First-principles data

| Compound | Symmetry | Case | Theory | Remark | Result |
|---|---|---|---|---|---|
| hydroxylated α-Al<sub>2</sub>O<sub>3</sub>(0001) surface with 15.3 bridging OH groups per nm² | - | band of the antisymmetric C-H stretch of CH2 bonded to two C (mixed with the antisymmetric C-H stretch of CH2 bonded to C and Si; antisymmetric C-H stretch of CH3 bonded to C; one mode per cell) at the reacting site after the step O-H* + Si(nPr)Cl3 → O-Si(nPr)Cl2* + HCl, 1.4 nm² surface cell | rev-vdW-DF2 | such values missed their lab check in r2SCAN+rVV10; the product may have lower forms | harmonic wavenumber 3004 cm-1 |
| Ga-N bond breaking by HF(aq) in GaN modeled as a Ga(OH)F(H<sub>2</sub>O)-NHGa(OH)<sub>2</sub>(H<sub>2</sub>O) cluster | - | 3 additional explicit waters, etchant concentration 1 mol/L, via initial coordination of the entering group to the metal | ωB97M-V/SMD//B3LYP-D4 | this method missed its lab check; includes the metal's uptake of water; the metal may hold too few waters; forms with a further bridge, which can be much lower, were left out | electronic energy of the reactant complex relative to the separated reactants -78.5 kJ/mol; electronic energy of the first transition state relative to the separated reactants (Ga-F forms) -78.4 kJ/mol; electronic energy of the intermediate relative to the separated reactants (with the bond whole and a new group other than water on the metal) -111.1 kJ/mol; electronic energy of the second transition state relative to the separated reactants (Ga-N breaks) -43.5 kJ/mol; electronic energy of the product complex relative to the separated reactants -106.9 kJ/mol |
| water-solvated [BaF(OH)(H<sub>2</sub>O)<sub>4</sub>] complex | - | roughly pentagonal pyramidal, singlet | ωB97M-V/SMD//B3LYP-D4 with no outer waters | - | Wiberg bond order from Ba to F 0.06; lowest Wiberg bond order from Ba to water 0.03; highest Wiberg bond order from Ba to water 0.04; Wiberg bond order from Ba to hydroxide 0.04 |
| a-SiOC (9 at.% C, H-free, Si<sub>42</sub>C<sub>10</sub>O<sub>64</sub> supercell) | - | reaction Si-C + HBr → Si-Br + H-C of one molecule with one Si-C bond, site: 1.97 Å Si–C bond selected for low product energy, Si coordinated by 3 O and 1 C, leaving C by 4 Si, angles to the bond 100°, 110° and 111° | rev-vdW-DF2 on r²SCAN+rVV10 geometries | barely checked against measurements; the glass is a bond-switching model; other bonds change too; probably about 0.2 eV too low, to judge by coupled cluster on molecules; the highest of 2 saddles; a higher saddle may lie on the way | transition-state energy (relative to the free gas and the empty glass) 1.34 eV; activation barrier (from the molecule's lowest state beside the bond) 1.78 eV |
| a 4-atom Ir cluster on bare monoclinic ZrO2(-111) | - | unreacted with the surface | rev-vdW-DF2 | the same calculation in r2SCAN+rVV10 missed its lab check | energy of the heaped or upright form less the flat-lying form -0.30 eV |
| amorphous phase of In-Ga-Zn-O with 1:2:1 cation stoichiometry | - | nearest metal to an H on metal at interstitial H (charge -1) | LAK on r²SCAN geometries | such values missed their lab check, which had only other elements; a learned potential made the glass; some sites include a lasting rearrangement of the glass; most sites probably have a lower form | size of the quadrupole coupling C_Q of ¹¹⁵In (mean over 4 sites where that is In) 381 MHz; size of the quadrupole coupling C_Q of ¹¹⁵In (lowest of 4 sites where that is In) 318 MHz; size of the quadrupole coupling C_Q of ¹¹⁵In (highest of 4 sites where that is In) 474 MHz; scatter (1σ) of the size of the quadrupole coupling C_Q of ¹¹⁵In (over 4 sites where that is In) 75 MHz |
| rock salt AlN with Be on 8.33% of the cation sites and Si on 8.33% of the cation sites | - | stress-free, one quasi-random Al40Be4Si4N48 cell | r²SCAN+rVV10 | - | mean Bader charge of Al 2.55 e; mean Bader charge of Si 3.17 e; mean Bader charge of Be 1.75 e; mean Bader charge of N -2.53 e |
| o-HfO<sub>2</sub> | Pca2<sub>1</sub>, No. 29 | nearest-neighbor Sc<sub>Hf</sub>–H<sub>i</sub> pair, charge -2, C1 symmetry, atom: the defect's H, with 2 Hf and 5 O as neighbours | r2SCAN | - | on-site force constant (stiffest axis, with all other atoms held) 8.95 eV/Å²; on-site force constant (middle axis, with all other atoms held) 6.77 eV/Å²; on-site force constant (softest axis, with all other atoms held) 4.19 eV/Å²; harmonic zero-point energy with H less that with D 71 meV |
| amorphous oxide of In and Zn in the atomic ratio 1:5 | - | Zn atom (bonded to 4 O; to 5 O without the defect; 3.47 Å from the defect) at an O vacancy holding two H (charge 0; as two H on metals; the missing O was bonded to 4 Zn; nearest metals Zn at 1.9 Å, Zn at 1.9 Å, Zn at 2.3 Å, Zn at 2.4 Å and Zn at 3.1 Å) | LAK on r²SCAN geometries | such values missed their lab check; a learned potential made the glass | quadrupole coupling C_Q of ⁶⁷Zn 33.9 MHz |
| gaseous Sn(allyl)Me3 | - | name: (allyl)trimethyltin | G0W0@ωB97X-D3(BJ)//ωB97X-D3(BJ) | not checked against measurements | binding energy of occupied level 8 (counted from the highest, with levels of like energy grouped) 14.5 eV; binding energy of occupied level 9 (counted from the highest, with levels of like energy grouped) 15.1 eV; binding energy of occupied level 10 (counted from the highest, with levels of like energy grouped) 15.8 eV; binding energy of occupied level 11 (counted from the highest, with levels of like energy grouped) 18.3 eV; binding energy of occupied level 12 (counted from the highest, with levels of like energy grouped) 21.6 eV; binding energy of occupied level 13 (counted from the highest, with levels of like energy grouped) 21.8 eV |
| La<sub>2</sub>O<sub>3</sub> (0001) facet (hexagonal phase, hydroxylated with OH, rearranged) after an areal HCl uptake of 6.7 nm⁻² | - | reaction HCl(g) → HCl(surface, split or whole), 1.20 nm² supercell | r²SCAN+rVV10 | not checked against measurements; a rebuilt layer, which a real surface needn't reach | mean reaction energy (from 5.0 per nm² up to this coverage) -1.72 eV |
| (101) face of alpha-cristobalite (SiO<sub>2</sub>) bearing 4.9 NH<sub>2</sub> groups per square nanometer | - | surface N atom (bonded to 3 H and Si; donating an H bond to Br, donating an H bond to N; 0.1 Å below the adsorbate-free surface's top heavy atom) beside reacted HBr (split into Br (with no bond to the surface) and H (on N)), coverage = 0.61/nm2 | HSE06 ΔSCF on r²SCAN+rVV10 geometries | its lab check passed, but had no case like this; one of several forms of this termination; the surface is metastable, as it has a lower form; other products may be lower | core-level N 1s binding energy (from the vacuum level of the adsorbate-free surface, calibrated to one measured line) 404.96 eV |